Computed values

- Sn2HgAs2 (P-3m1), (01-11)-oriented surface: r2SCAN+rVV10 work function φ 4.5 eV
- CuC5 (P-3m1): r2SCAN+rVV10 mass density 5.18 g/cm3, E_hull (compound itself excluded from the hull) 97 meV/atom, crystal binding energy relative to isolated atoms 7.02 eV/atom, N(E_F) 0.07 per eV per atom
- Sc2PtAl (Fm-3m): r2SCAN G 40 GPa, Young modulus 106 GPa
- VRh2Be (Fm-3m), double counting: fixed, bands: pbesol, kelvin: 600: PBEsol+DMFT at 600 K with a fixed double counting, paramagnetic calculated paramagnetic-phase band gap from dynamical mean-field theory 0.0 eV, correlation-induced mass enhancement calculated with DMFT 1.32, DMFT electronic specific heat coefficient per formula unit 13.1 mJ/(mol K²), largest long-time local moment (z component, paramagnetic DMFT) 0.45 μ_B, largest instantaneous local magnetic moment along one axis from DMFT 1.85 μ_B
- Ti5B4S3 (P-6m2): PBEsol bulk modulus B_0 202 GPa
- CoMoSi (Imma): r2SCAN mass density 8.45 g/cm3, crystal binding energy relative to isolated atoms 5.43 eV/atom, N(E_F) 0.49 per eV per atom
- Fe4MoTi (F-43m), (211)-oriented surface: r2SCAN γ_surf 2.7 J/m²
- Ni2CrSe3 (Pmmn): r2SCAN+rVV10 average volume per atom 19 Å^3/atom